amorphous Ga-Zn oxide (Ga:Zn = 1:1), O atom (bonded to 1 Ga and 3 Zn; to 1 Ga and 2 Zn without the defect; 3.25 Å from the defect) at an O vacancy with one H 2.2 Å away (charge -1; as H on metal; the missing O was bonded to 2 Ga and 2 Zn; the metals nearest to the vacant site are Ga at 1.4 Å, Ga at 1.6 Å, Zn at 2.1 Å, Zn at 2.6 Å and Zn at 2.7 Å) by DFT (r2SCAN) (remark: not checked against measurements; a learned potential made the glass; metals trap two of the electrons; without the cell's charged background, about 0.2 eV higher per unit of positive charge; with the core hole its sign may differ) -> initial-state O 1s binding-energy shift (relative to its element's mean in the defect-free film) 0.07 eV, initial-state O 1s binding-energy shift (relative to the same atom without the defect) 0.23 eV
amorphous 3:2:1 indium-gallium-zinc oxide, O atom (bonded to 1 In and 3 Ga; 3.63 Å from the defect) at an O vacancy holding two H (charge 0; as two H on metals; the missing O was bonded to 2 In and 2 Ga; nearest metals Ga at 1.6 Å, Ga at 1.9 Å, In at 2.9 Å, In at 3.4 Å and In at 3.5 Å) by DFT (r2SCAN) (remark: not checked against measurements; a learned potential made the glass; includes a lasting rearrangement of the glass; with the core hole its sign may differ) -> initial-state O 1s binding-energy shift (relative to its element's mean in the defect-free film) 0.72 eV, initial-state O 1s binding-energy shift (relative to the same atom without the defect) 0.20 eV
amorphous 2:1:3 indium-gallium-zinc oxide, O atom (bonded to 4 Zn; 3.78 Å from the defect) at an O vacancy holding two H (charge +2; as one H on metal and a hydroxyl; the missing O was bonded to 2 In and 2 Zn; nearest metals In at 2.1 Å, In at 2.2 Å, Zn at 2.6 Å, Zn at 3.1 Å and Zn at 3.2 Å) by DFT (r2SCAN) (remark: not checked against measurements; a learned potential made the glass; without the cell's charged background, about 0.2 eV higher per unit of positive charge; with the core hole its sign may differ) -> initial-state O 1s binding-energy shift (relative to its element's mean in the defect-free film) 0.32 eV, initial-state O 1s binding-energy shift (relative to the same atom without the defect) 0.02 eV
amorphous 2:1:1 indium-gallium-zinc oxide, O atom (bonded to 3 In and 1 Ga; 2.93 Å from the defect) at interstitial H (charge -1; as H on metal; nearest metals In at 1.8 Å, In at 2.1 Å, In at 2.8 Å, Ga at 3.1 Å and In at 3.2 Å) by DFT (r2SCAN) (remark: not checked against measurements; a learned potential made the glass; usually not the lowest form at this charge; without the cell's charged background, about 0.2 eV higher per unit of positive charge; with the core hole its sign may differ) -> initial-state O 1s binding-energy shift (relative to its element's mean in the defect-free film) -0.13 eV, initial-state O 1s binding-energy shift (relative to the same atom without the defect) -0.03 eV
amorphous 10:1:1 indium-gallium-zinc oxide, O atom (bonded to 3 In and 1 Zn; 3.45 Å from the defect) at an O vacancy holding one H (charge +1; as H on metal; the missing O was bonded to 2 In and 1 Ga; nearest metals In at 1.8 Å, In at 2.2 Å, Ga at 2.8 Å, In at 3.2 Å and In at 3.6 Å) by DFT (r2SCAN) (remark: not checked against measurements; a learned potential made the glass; without the cell's charged background, about 0.2 eV higher per unit of positive charge; with the core hole its sign may differ) -> initial-state O 1s binding-energy shift (relative to its element's mean in the defect-free film) -0.15 eV, initial-state O 1s binding-energy shift (relative to the same atom without the defect) 0.11 eV
amorphous In-Zn oxide (In:Zn = 1:5), O atom (bonded to 4 Zn; 3.46 Å from the defect) at an O vacancy holding one H (charge -1; as H on metal; the missing O was bonded to 2 In and 1 Zn; nearest metals In at 1.7 Å, Zn at 1.8 Å, In at 2.6 Å, Zn at 2.8 Å and In at 3.0 Å) by DFT (r2SCAN) (remark: not checked against measurements; a learned potential made the glass; it may ionize in a larger cell; metals trap two of the electrons, and in HSE06 such forms are almost never as stable as charge +1; without the cell's charged background, about 0.2 eV higher per unit of positive charge; with the core hole its sign may differ) -> initial-state O 1s binding-energy shift (relative to its element's mean in the defect-free film) -0.38 eV, initial-state O 1s binding-energy shift (relative to the same atom without the defect) -0.06 eV
amorphous oxide of In and Zn in the atomic ratio 1:2, O atom (bonded to 4 Zn; 3.28 Å from the defect) at an O vacancy holding one H (charge -1; as H on metal; the missing O was bonded to 5 Zn; nearest metals Zn at 1.8 Å, Zn at 1.9 Å, Zn at 2.1 Å, Zn at 2.2 Å and Zn at 2.3 Å) by DFT (r2SCAN) (remark: not checked against measurements; a learned potential made the glass; it may ionize in a larger cell; metals trap two of the electrons, and in HSE06 such forms are almost never as stable as charge +1; without the cell's charged background, about 0.2 eV higher per unit of positive charge; with the core hole its sign may differ) -> initial-state O 1s binding-energy shift (relative to its element's mean in the defect-free film) -0.10 eV, initial-state O 1s binding-energy shift (relative to the same atom without the defect) 0.07 eV
amorphous oxide of In and Zn in the atomic ratio 2:1, O atom (bonded to 2 In and 1 Zn; 3.17 Å from the defect) at interstitial H (charge -1; as H on metal; nearest metals Zn at 1.7 Å, In at 2.1 Å, In at 3.0 Å, Zn at 3.3 Å and In at 3.9 Å) by DFT (r2SCAN) (remark: not checked against measurements; a learned potential made the glass; usually not the lowest form at this charge; without the cell's charged background, about 0.2 eV higher per unit of positive charge; with the core hole its sign may differ) -> initial-state O 1s binding-energy shift (relative to its element's mean in the defect-free film) -0.09 eV, initial-state O 1s binding-energy shift (relative to the same atom without the defect) 0.01 eV
amorphous oxide of In and Ga in the atomic ratio 3:1, O atom (bonded to 3 In; 2.55 Å from the defect) at an O vacancy with one H 3.6 Å away (charge -1; as H on metal; the missing O was bonded to 3 In and 1 Ga; the metals nearest to the vacant site are Ga at 1.3 Å, In at 1.7 Å, In at 2.6 Å, In at 2.6 Å and In at 3.7 Å) by DFT (r2SCAN) (remark: not checked against measurements; a learned potential made the glass; metals trap two of the electrons, and in HSE06 such forms are almost never as stable as charge +1; without the cell's charged background, about 0.2 eV higher per unit of positive charge; with the core hole its sign may differ) -> initial-state O 1s binding-energy shift (relative to its element's mean in the defect-free film) 0.14 eV, initial-state O 1s binding-energy shift (relative to the same atom without the defect) 0.25 eV
amorphous oxide of In and Ga in the atomic ratio 2:1, O atom (bonded to 3 In and 1 Ga; to 3 In without the defect; 3.28 Å from the defect) at an O vacancy holding two H (charge +2; as one H on metal and a hydroxyl; the missing O was bonded to 1 In and 2 Ga; nearest metals Ga at 1.8 Å, Ga at 2.0 Å, In at 2.6 Å, In at 3.3 Å and In at 3.3 Å) by DFT (r2SCAN) (remark: not checked against measurements; a learned potential made the glass; includes a lasting rearrangement of the glass; without the cell's charged background, about 0.2 eV higher per unit of positive charge; with the core hole its sign may differ) -> initial-state O 1s binding-energy shift (relative to its element's mean in the defect-free film) 0.39 eV, initial-state O 1s binding-energy shift (relative to the same atom without the defect) 0.65 eV
amorphous Ga-Zn oxide (Ga:Zn = 1:5), O atom (bonded to 2 Ga and 1 Zn; 3.02 Å from the defect) at an O vacancy holding one H (charge +1; as H on metal; the missing O was bonded to 1 Ga and 2 Zn; nearest metals Ga at 1.7 Å, Zn at 1.9 Å, Zn at 2.1 Å, Ga at 3.2 Å and Zn at 3.2 Å) by DFT (r2SCAN) (remark: not checked against measurements; a learned potential made the glass; without the cell's charged background, about 0.2 eV higher per unit of positive charge; with the core hole its sign may differ) -> initial-state O 1s binding-energy shift (relative to its element's mean in the defect-free film) 0.35 eV, initial-state O 1s binding-energy shift (relative to the same atom without the defect) 0.13 eV
amorphous 3:1:1 indium-gallium-zinc oxide, O atom (bonded to 3 In and 1 Zn; 2.56 Å from the defect) at interstitial H (charge +1; as a hydroxyl; nearest metals Zn at 2.4 Å, Zn at 2.4 Å, In at 2.7 Å, In at 2.9 Å and Ga at 3.0 Å) by DFT (r2SCAN) (remark: not checked against measurements; a learned potential made the glass; without the cell's charged background, about 0.2 eV higher per unit of positive charge; with the core hole its sign may differ) -> initial-state O 1s binding-energy shift (relative to its element's mean in the defect-free film) -0.06 eV, initial-state O 1s binding-energy shift (relative to the same atom without the defect) 0.00 eV
amorphous oxide of In and Ga in the atomic ratio 1:5, O atom (bonded to 3 Ga; 3.99 Å from the defect) at interstitial H (charge -1; as a hydroxyl; nearest metals Ga at 2.4 Å, Ga at 2.6 Å, Ga at 2.7 Å, Ga at 2.7 Å and Ga at 2.8 Å) by DFT (r2SCAN) (remark: not checked against measurements; a learned potential made the glass; metals trap two of the electrons, and in HSE06 such forms are almost never as stable as charge +1; without the cell's charged background, about 0.2 eV higher per unit of positive charge; with the core hole its sign may differ) -> initial-state O 1s binding-energy shift (relative to its element's mean in the defect-free film) 0.22 eV, initial-state O 1s binding-energy shift (relative to the same atom without the defect) 0.17 eV
amorphous oxide of Ga and Zn in the atomic ratio 1:2, O atom (bonded to 4 Zn; 3.14 Å from the defect) at interstitial H (charge -1; as H on metal; nearest metals Zn at 1.6 Å, Ga at 2.9 Å, Zn at 3.0 Å, Zn at 3.2 Å and Ga at 3.4 Å) by DFT (r2SCAN) (remark: not checked against measurements; a learned potential made the glass; usually not the lowest form at this charge; without the cell's charged background, about 0.2 eV higher per unit of positive charge; with the core hole its sign may differ) -> initial-state O 1s binding-energy shift (relative to its element's mean in the defect-free film) -0.18 eV, initial-state O 1s binding-energy shift (relative to the same atom without the defect) -0.12 eV
amorphous oxide of In and Ga in the atomic ratio 1:2, O atom (bonded to 1 In and 2 Ga; 2.92 Å from the defect) at an O vacancy (charge 0; the missing O was bonded to 1 In and 2 Ga; nearest metals Ga at 1.6 Å, In at 1.7 Å, Ga at 1.9 Å, Ga at 3.0 Å and Ga at 3.4 Å) by DFT (r2SCAN) (remark: not checked against measurements; a learned potential made the glass; with the core hole its sign may differ) -> initial-state O 1s binding-energy shift (relative to its element's mean in the defect-free film) -0.14 eV, initial-state O 1s binding-energy shift (relative to the same atom without the defect) -0.09 eV
amorphous oxide of In and Zn in the atomic ratio 1:1, O atom (bonded to 2 In and 2 Zn; 3.34 Å from the defect) at an O vacancy (charge +2; the missing O was bonded to 3 In and 1 Zn; nearest metals Zn at 1.8 Å, In at 2.5 Å, In at 2.7 Å, In at 2.7 Å and Zn at 3.0 Å) by DFT (r2SCAN) (remark: not checked against measurements; a learned potential made the glass; includes a lasting rearrangement of the glass; without the cell's charged background, about 0.2 eV higher per unit of positive charge; with the core hole its sign may differ) -> initial-state O 1s binding-energy shift (relative to its element's mean in the defect-free film) -0.24 eV, initial-state O 1s binding-energy shift (relative to the same atom without the defect) -0.43 eV